Simulation summary

- interstitial O in amorphous In-Zn oxide (In:Zn = 1:2), mean over sites, Fermi level at the conduction band minimum, against ½O2: r²SCAN (remark: a learned potential made the glass; not checked against measurements, and a related check on crystals missed) formation energy of the defect in the 0 charge state 0.61 eV, formation energy of the defect in the -2 charge state -0.44 eV
- Mo((CH3)3CN)2(N(CH3)2) adsorbed on Mo(111): r²SCAN+rVV10//rev-vdW-DF2 (remark: the same calculation in rev-vdW-DF2 missed its lab check) formation energy taking Mo(s), CH<sub>4</sub>(g), NH<sub>3</sub>(g) and H<sub>2</sub>(g) as the reference states 4.05 eV
- O-site F dopant in low-density a-InGaZnO<sub>4</sub> (5.24 g/cc), oxygen position formerly bound to gallium (1.82 Å) and indium (2.15, 2.19 Å), electron chemical potential at the CBM, atomic references ½F<sub>2</sub> and ½O<sub>2</sub>: HSE06 (remark: a learned potential made the glass; not checked against measurements; one site in one model; includes a lasting rearrangement of the glass) formation energy of the defect in the -1 charge state 0.37 eV
- AlCl4* on Al-terminated θ-CuAl2(001): optB88-vdW//rev-vdW-DF2 (remark: the same calculation in rev-vdW-DF2 missed its lab check; some starts fell apart, so it may be short-lived) energy of formation from Al(s), HCl(g) and H<sub>2</sub>(g) -6.85 eV
- SiH<sub>3</sub>SiH<sub>2</sub> on Si-terminated tetragonal MoSi<sub>2</sub>(112): rev-vdW-DF2 (remark: this method missed its lab check) ΔE<sub>f</sub> [SiH<sub>4</sub>(g)/H<sub>2</sub>(g) reference] -0.91 eV
- interstitial C near the interface of SiO<sub>2</sub> on the polar faces of 4H-SiC, 0.9 Å into the amorphous SiO2 from interface 2, the C face, (000-1), of 4H-SiC against SiO2, bonded to 2 O + 1 Si at charge +1, bonded to 2 O + 2 Si at charge -2, Fermi level at the VBM of 4H-SiC, against graphite: r²SCAN (remark: one site in one model; includes a wider rearrangement of the stack; the defect moves or rebonds away from this site; not converged with the cell's size; not checked against measurements) formation energy, charge state -2 8.63 eV
- SiHCl<sub>2</sub>* on Si-terminated C54-TiSi<sub>2</sub>(111) with 3.7 preadsorbed N(CH<sub>3</sub>)<sub>2</sub>* per nm², A = 1.36 nm²: rev-vdW-DF2 (remark: this method missed its lab check on clean surfaces; the layer rearranges into a higher form than its reference, and a lower one may exist) energy of formation from HCl(g), SiH<sub>4</sub>(g) and H<sub>2</sub>(g) -1.99 eV, shift in adsorption energy vs. the clean surface (positive if weaker) 0.30 eV
- BBB* on Si-terminated TaSi<sub>2</sub>(10-12): rev-vdW-DF2 (remark: this method missed its lab check; the surface itself rearranges) ΔE<sub>f</sub> [BH<sub>3</sub>(g)/H<sub>2</sub>(g) reference] -2.53 eV
- single N-for-O substitution in an amorphous oxide with cation composition In:Ga:Zn = 1:1:4, O site whose first shell was Zn (1.87, 1.92, 1.93 Å) and In (2.24 Å), electron chemical potential at the CBM, atomic chemical potentials set by ½N<sub>2</sub> and ½O<sub>2</sub>: r²SCAN (remark: a learned potential made the glass; not checked against measurements, and a related check on crystals missed; one site in one model) formation energy of the defect in the +1 charge state 5.31 eV
- CHC(O)O adsorbed on Rh(111): r²SCAN+rVV10//rev-vdW-DF2 (remark: the same calculation in rev-vdW-DF2 missed its lab check; the slab's lower magnetic state isn't used) energy of formation from CH<sub>4</sub>(g), H<sub>2</sub>O(g) and H<sub>2</sub>(g) 3.34 eV
- single F-for-O substitution in an amorphous oxide with cation composition In:Ga:Zn = 4:1:1, E<sub>F</sub> at CBM, vs. ½F<sub>2</sub> and ½O<sub>2</sub>, original O-site coordination: 1 Ga (1.98 Å) + 3 In (2.11, 2.23, 2.43 Å): DD-PBE0 (remark: a learned potential made the glass; not checked against measurements; one site in one model; includes a lasting rearrangement of the glass) formation energy of the defect in the -1 charge state 0.17 eV
- F dopant at the O site of amorphous In-Zn-O with cation ratio In:Zn = 1:1, site-averaged, E<sub>F</sub> at the CBM, relative to ½F<sub>2</sub> and ½O<sub>2</sub>: HSE06 (remark: a learned potential made the glass; not checked against measurements; some sites trap no further electrons) formation energy of the defect in the +1 charge state -1.36 eV
- CH<sub>3</sub>C(CH)CH<sub>2</sub>* on Al-terminated RuAl(100): r²SCAN+rVV10//rev-vdW-DF2 (remark: the same calculation in rev-vdW-DF2 missed its lab check) ΔE<sub>f</sub> [CH<sub>4</sub>(g)/H<sub>2</sub>(g) reference] 3.95 eV
- a-In-Ga-Zn-O (In:Ga:Zn = 3:2:1) containing an O_i defect, at a site where it rests at charge 0 as a peroxide ion, with O bonded to In at 2.13 Å, In at 2.27 Å, and O bonded to In at 2.23 Å, In at 2.25 Å, In at 2.34 Å, Fermi level at the conduction band minimum, against ½O2: r²SCAN (remark: a learned potential made the glass; not checked against measurements, and a related check on crystals missed; one site in one model) formation energy of the defect in the 0 charge state 0.98 eV, formation energy of the defect in the -2 charge state -0.69 eV
- Si<sub>2</sub>* on Si-terminated NiSi<sub>2</sub>(111): rev-vdW-DF2 (remark: this method missed its lab check; an adsorbate's atoms are at most weakly bonded to each other; some starts fell apart, so it may be short-lived) ΔE<sub>f</sub> [SiH<sub>4</sub>(g)/H<sub>2</sub>(g) reference] 0.56 eV
- O-O dimer formed by self-trapped holes (peroxide, defect charge +2) in an amorphous oxide with cation ratio In:Ga:Zn = 1:1:2, on atoms within a few Å of an O site at the top of the valence band, originally bonded to Zn at 1.93 Å, In at 2.13 Å, Zn at 2.15 Å, In at 2.45 Å, Fermi level at the conduction band minimum, against the perfect film: DD-PBE0 (remark: a learned potential made the glass; not checked against measurements, and a related check on crystals missed; one site in one model; includes a lasting rearrangement of the glass) formation energy of the defect in the +2 charge state 4.90 eV
- CH<sub>3</sub>CH(CH<sub>3</sub>)NCCH<sub>3</sub> adsorbed on NiAl(110) exposing both Al and Ni atoms: optB88-vdW//rev-vdW-DF2 (remark: the same calculation in rev-vdW-DF2 missed its lab check) energy of formation from CH<sub>4</sub>(g), NH<sub>3</sub>(g) and H<sub>2</sub>(g) 3.55 eV
- interstitial O in non-crystalline Ga<sub>2</sub>O<sub>3</sub>, site relaxing to a peroxide at q = 0, d(O–Ga) = 1.93, 2.05 Å on the first O and 1.85, 2.02 Å on the second, E<sub>F</sub> = E<sub>CBM</sub>, μ_O = ½E(O<sub>2</sub>): HSE06 (relaxed in HSE06) (remark: a learned potential made the glass; not checked against measurements, and a related check on crystals missed; one site in one model) formation energy of the defect in the 0 charge state 1.26 eV, formation energy of the defect in the -1 charge state -0.19 eV, formation energy of the defect in the -2 charge state -2.41 eV
- single F-for-O substitution in an amorphous oxide with cation composition In:Ga:Zn = 1:2:1, O site, pre-defect bonds 1.84/1.87 Å to Ga and 2.33 Å to Zn, E<sub>F</sub> = E<sub>C</sub>, vs. ½F<sub>2</sub> and ½O<sub>2</sub>: DD-PBE0 (remark: a learned potential made the glass; not checked against measurements; one site in one model; includes a lasting rearrangement of the glass) formation energy of the defect in the -1 charge state -0.12 eV
- SiClCH3 adsorbed on Si-terminated MnP-type RhSi(011) (axes b < a < c): rev-vdW-DF2 (remark: this method missed its lab check; some starts fell apart, so it may be short-lived) formation energy w.r.t. CH<sub>4</sub>(g) + SiH<sub>4</sub>(g) + HCl(g) + H<sub>2</sub>(g) -1.88 eV
- CH<sub>3</sub>C adsorbed on the Pt (111) facet: r²SCAN+rVV10//rev-vdW-DF2 (remark: the same calculation in rev-vdW-DF2 missed its lab check) ΔE<sub>f</sub> [CH<sub>4</sub>(g)/H<sub>2</sub>(g) reference] 0.79 eV
- interstitial O<sub>2</sub> in amorphous InGaZnO_x (In:Ga:Zn = 10:1:1), void-edge site that at charge 0 holds triplet O<sub>2</sub> bound end-on to Zn, O–Zn = 2.49 Å, distal O not bonded to a metal, Fermi energy at the conduction band bottom, O<sub>2</sub> gas as reference: HSE06 (relaxed in HSE06) (remark: a learned potential made the glass; not checked against measurements, and a related check on crystals missed; without dispersion; one site in one model) formation energy of the defect in the 0 charge state 1.02 eV
- an O vacancy near the interface of monoclinic HfO2(001) on amorphous SiO2, 2.6 Å into the monoclinic HfO2 from interface 2, at a site bonded to 4 Hf, Fermi level at the VBM of monoclinic HfO2, against O2 molecules: HISS (remark: one site in one model; not checked against measurements) formation energy, charge state +2 -2.26 eV, formation energy, charge state +1 2.16 eV, formation energy, charge state 0 6.83 eV
- N dopant at the O site of amorphous In-Ga-O with cation ratio In:Ga = 2:1, site-averaged, E<sub>F</sub> at the CBM, relative to ½N<sub>2</sub> and ½O<sub>2</sub>: HSE06 (remark: a learned potential made the glass; not checked against measurements, and a related check on crystals missed; a single hole may be bound too weakly) formation energy of the defect in the 0 charge state 4.69 eV
- CH<sub>3</sub>CHOH adsorbed on the Ru (0001) facet: r²SCAN+rVV10//rev-vdW-DF2 (remark: the same calculation in rev-vdW-DF2 missed its lab check) energy of formation from CH<sub>4</sub>(g), H<sub>2</sub>O(g) and H<sub>2</sub>(g) 1.24 eV
- Ru(CH3C(O)CC(CH3)O)(acac) adsorbed on Ru/Si-terminated CsCl-type RuSi(110), acac: acetylacetonate: rev-vdW-DF2 (remark: this method missed its lab check) formation energy taking Ru(s), CH<sub>4</sub>(g), H<sub>2</sub>O(g) and H<sub>2</sub>(g) as the reference states 10.22 eV
- N dopant at the O site of amorphous In-Zn-O with cation ratio In:Zn = 2:1, fourfold oxygen site, In–O bonds of 2.13, 2.17, 2.18 and 2.24 Å before substitution, ε<sub>F</sub> at the CBM, ½N<sub>2</sub> and ½O<sub>2</sub> as references: DD-PBE0 (remark: a learned potential made the glass; not checked against measurements, and a related check on crystals missed; a single hole may be bound too weakly; one site in one model) formation energy of the defect in the 0 charge state 4.84 eV
- vacant O site near the boundary between non-crystalline Al<sub>2</sub>O<sub>3</sub> and non-crystalline InGa<sub>3</sub>Zn<sub>2</sub>O<sub>8</sub>, 6.5 Å from interface 2 in a-InGa<sub>3</sub>Zn<sub>2</sub>O<sub>8</sub>, coordinated by 1 Ga, 2 In and 1 Zn, E<sub>F</sub> at the a-InGa<sub>3</sub>Zn<sub>2</sub>O<sub>8</sub> VBM, chemical potential referenced to O<sub>2</sub> molecules: HSE06 (remark: one site in one model; not checked against measurements) formation energy, charge state +1 2.07 eV, formation energy, charge state 0 4.10 eV
- hydrogen interstitial defect in a-In-Zn-O, In/Zn = 1/5, average over sites, Fermi energy at the conduction band bottom, with respect to ½H<sub>2</sub>: HSE06 (remark: a learned potential made the glass; not checked against measurements) formation energy of the defect in the +1 charge state -0.85 eV, defect formation energy ΔE<sub>f</sub>(q = -1) with q = -1 limited to hydride geometries 1.11 eV
- Al(N(CH3)3) adsorbed on Al/Ir-terminated IrAl(110): RPBE//rev-vdW-DF2 (remark: the same calculation in rev-vdW-DF2 missed its lab check) formation energy taking Al(s), CH<sub>4</sub>(g), NH<sub>3</sub>(g) and H<sub>2</sub>(g) as the reference states 1.49 eV
- N on O's site in amorphous In-Ga-Zn oxide (In:Ga:Zn = 2:1:3), at an O site originally bonded to Ga at 1.86 Å, Zn at 1.95 Å, Ga at 1.95 Å, Fermi level at the conduction band minimum, against ½N2 and ½O2: r²SCAN (remark: a learned potential made the glass; not checked against measurements, and a related check on crystals missed; a single hole may be bound too weakly; one site in one model) formation energy of the defect in the 0 charge state 4.50 eV
- C adsorbed on the Al/Sc-terminated (111) surface of Al<sub>3</sub>Sc with 13.8 preadsorbed N atoms per nm², A = 1.16 nm²: RPBE//rev-vdW-DF2 (remark: the same calculation in rev-vdW-DF2 missed its lab check on clean surfaces; the surface itself rearranges; the layer rearranges into a higher form than its reference, and a lower one may exist; an adsorbed atom has sunk below the surface; an adsorbed state may be short-lived; the layer has a lower arrangement that the search missed; the layer is metastable) ΔE<sub>f</sub> [CH<sub>4</sub>(g)/H<sub>2</sub>(g) reference] 3.02 eV, shift in adsorption energy vs. the clean surface (positive if weaker) 1.18 eV